Mo2N3Sc (P3m1) by r2SCAN meta-GGA => V/N 10 Å3/atom
AlCa3Sb4Sc (Pnma) by r2SCAN meta-GGA => computed VBM–CBM gap 0.2 eV
BaS3Zn2 (Pbcn) by r2SCAN meta-GGA => V/N 25 Å3/atom
Br2CuS2Se4 (P-1) by r²SCAN+rVV10 => V/N 25 Å3/atom
F6LiSb (R-3) by r2SCAN meta-GGA => rigidity modulus 20 GPa, E 45 GPa
MgN3YZr (Cmcm) by r2SCAN meta-GGA => enthalpy of formation -1.3 eV per atom
As2Se5Si (P2_1/c) by r²SCAN+rVV10 => net spin moment 0.0 Bohr magnetons per atom
Cr4Ge3 (C2/m) by r2SCAN meta-GGA => mass per unit volume 6.34 g/cm^3, cohesive energy 3.30 eV per atom, density of states at the Fermi level 0.488 per eV per atom
CrMn2O2P2Sr2 (I4/mmm) by HSE06 hybrid DFT => computed E_g (direct) 1.69 eV
RhS4V (P4_1) by r²SCAN+rVV10 => mass per unit volume 4.44 g/cm^3, energy relative to the most stable decomposition products 56 meV per atom, cohesive energy 4.63 eV per atom
AuGaIn2O5 (P-3m1) by r2SCAN meta-GGA => V/N 13 Å3/atom
FeS6Sc2Ta (I-4m2) by r²SCAN+rVV10 (remark: the magnetic order is undecided) => net spin moment 0.0 Bohr magnetons per atom